Simulation summary

ordered NaIn0.5Ga0.5Te2 (#82) was studied in r2SCAN+rVV10, where its mean electron mass equals 0.25 m_e. CsHoS2 (R-3m) was studied in r2SCAN+rVV10, where its mean electron mass equals 0.46 m_e. Within r2SCAN+rVV10, Ba3O2Cl2 (#12) is found to have a mean electron mass of 0.49 m_e. Within r2SCAN, dirubidium trimolybdate (#15) is found to have a mean electron mass of 11.00 m_e. K2CaPaS4 (#10) was studied in r2SCAN+rVV10, where its mean electron mass equals 3.90 m_e. Within r2SCAN+rVV10, Rb2Cd2PdBr8 (#12) is found to have a mean electron mass of 2.60 m_e. baddeleyite-type titanium(IV) oxide (#14) was studied in r2SCAN, where its mean electron mass equals 3.70 m_e. Experimentally, TiO2 (anatase, I41/amd) has an electron mass of 1 m_e (smallest effective mass, slightly oxygen-deficient). AlBr3·6H2O (R-3c) was studied in r2SCAN+rVV10, where its mean electron mass equals 0.40 m_e. Ca3Ta2O8 (#64) was studied in r2SCAN, where its mean electron mass equals 0.54 m_e. Within r2SCAN+rVV10, RbCuMgSe2 (Cmme) is found to have a mean electron mass of 0.42 m_e. Within r2SCAN, MgPt(BO3)2 (#148) is found to have a mean electron mass of 3.50 m_e. Within r2SCAN+U, KMn2O4 (#2) is found to have a mean electron mass of 1.80 m_e. BaSe2 (C2/c) was studied in r2SCAN+rVV10, where its mean electron mass equals 0.30 m_e. CuH (P63mc) was studied in r2SCAN, where its mean electron mass equals 0.42 m_e. LiLuMnO3 (#63) was studied in r2SCAN+U, where its mean electron mass equals 0.50 m_e. BaNdCuO2(BO3) (P4bm) was studied in r2SCAN, where its mean electron mass equals 1.00 m_e. Li4CrW3O12 (#1) was studied in r2SCAN+U, where its mean electron mass equals 1.90 m_e. TlCdCoCl5 (C2/c) was studied in r2SCAN+U+rVV10, where its mean electron mass equals 9.50 m_e. CrVS4 (#5) was studied in r2SCAN+rVV10, where its mean electron mass equals 2.90 m_e. SrAgF4 (I41/a) was studied in r2SCAN, where its mean electron mass equals 8.10 m_e. C4H4O6Pb (#19) was studied in r2SCAN+rVV10, where its mean electron mass equals 2.00 m_e. orthorhombic NH4H2PO4 was studied in r2SCAN+rVV10, where its mean electron mass equals 0.56 m_e. CaMn(PO4)2 (#147) was studied in r2SCAN+U, where its mean electron mass equals 13.00 m_e. C12H14N2O2S4 (#14) was studied in r2SCAN+rVV10, where its mean electron mass equals 2.10 m_e.